Compound; Symmetry; Case; Functional; Remark; Result
In3GaAl4N8; P3m1; P substituting for N (site 2 of 8), 1 in 32; r2SCAN; -; "a-axis lattice constant 3.294 angstrom; unit-cell edge length c 21.52 angstrom; average nearest-neighbor distance at the 4-coordinate dopant site 2.275 angstrom; atomic volume change ΔΩ/Ω0 1.914 %"
Ge5Si4C; R3m; -; r2SCAN; -; enthalpy of formation 0.27 eV atom⁻¹
CeNi4B; P6/mmm; neutral Ni-site vacancy (6-fold site), 36-atom cell, from the pure elements; r2SCAN+rVV10; doubtful: it includes the strain energy of another functional's geometry; ΔEf 1.34 eV
Cu2PbS2Se; Cm; -; PET-OMat-S (machine-learned potential); -; V/N 22.5 Å^3/atom
Sr6MgAg; I4/mmm; -; SOGGA; doubtful: it includes the strain energy of another functional's geometry; enthalpy of formation -0.02 eV atom⁻¹
PbSn2S2Se; Cmc21; -; HSE06; doubtful: it includes the strain energy of another functional's geometry; enthalpy of formation -0.43 eV atom⁻¹
ScVO3; R3c; -; r2SCAN; -; "density 4.399 g/cm³; mean NN distance 2.001 angstrom; a-axis lattice constant 5.193 angstrom; unit-cell edge length c 13.96 angstrom; mean interatomic distance between vanadium and its 6 nearest neighbouring atoms 2.030 angstrom; mean interatomic distance between scandium and its 6 nearest neighbouring atoms 2.130 angstrom"
Y3CuO; Cmcm; (100) face, 7.1 Å film; BEEF-vdW; doubtful: it includes the strain energy of another functional's geometry; surface energy per unit area 1.16 J m⁻²